| Crystal | Space group | Case | Functional | Result | expt. |
|---|---|---|---|---|---|
| ZnInGaSnN4 | Pm | - | r2SCAN | a-axis length 4.730 angstrom; b 3.366 angstrom; lattice parameter c 6.770 angstrom; density 6.542 g/cm^3; mean nearest-neighbour distance 2.000 angstrom; lattice angle β of the conventional cell 90.06 ° | - |
| GaO | Immm | - | r2SCAN | a-axis length 3.310 angstrom; b 3.949 angstrom; lattice parameter c 8.243 angstrom; density 5.285 g/cm^3; mean nearest-neighbour distance 1.954 angstrom; smallest separation between any gallium atom and another atom 1.954 angstrom | - |
| ScAl2N3 | P-6m2 | +1.5% uniaxial strain along [1-100] | HSE06 | a-axis length 3.501 angstrom; lattice parameter c 12.66 angstrom; density 3.523 g/cm^3; mean nearest-neighbour distance 1.989 angstrom; min. Al–1NN distance 1.959 angstrom; longest Al–X distance (X = first-shell neighbor) 2.178 angstrom | - |
| AlGeTe | R-3m | - | rev-vdW-DF2 | a-axis length 4.080 angstrom; lattice parameter c 35.49 angstrom; density 4.424 g/cm^3; mean nearest-neighbour distance 2.537 angstrom | - |
| CdZnSn₂Sb₄ | No. 82 | at 4.5 GPa | r2SCAN | a-axis length 6.255 angstrom; lattice parameter c 12.51 angstrom; density 6.121 g/cm^3; mean nearest-neighbour distance 2.644 angstrom; average distance from the Sb site to its 4 nearest neighbors 2.711 angstrom | - |
| stannite-type Cu₂MnSnSe₄ | - | -1% biaxial strain in the (001) plane | r2SCAN | a-axis length 5.706 angstrom; lattice parameter c 11.55 angstrom; density 5.443 g/cm^3; mean nearest-neighbour distance 2.447 angstrom; min. Cu–1NN distance 2.410 angstrom; longest Cu–X distance (X = first-shell neighbor) 2.410 angstrom | unstrained Cu2MnSnSe4 (stannite, I-42m): a = 5.744, c = 11.423 Å (300 K); unstrained Cu2MnSnSe4 (tetragonal, I-42m): density = 5.42 g/cm³ (X-ray density) |
| GaAl₂BN₄ | No. 82 | -1% biaxial strain in the (001) plane | PBEsol | a-axis length 4.192 angstrom; lattice parameter c 8.462 angstrom; density 4.256 g/cm^3; mean nearest-neighbour distance 1.720 angstrom; min. B–1NN distance 1.612 angstrom; longest B–X distance (X = first-shell neighbor) 1.612 angstrom | - |
| wurtzite SiGe | - | at 3 GPa | r2SCAN | a-axis length 3.860 angstrom; lattice parameter c 6.382 angstrom; density 4.061 g/cm^3; mean nearest-neighbour distance 2.370 angstrom; min. Si–1NN distance 2.370 angstrom; longest Si–X distance (X = first-shell neighbor) 2.386 angstrom | - |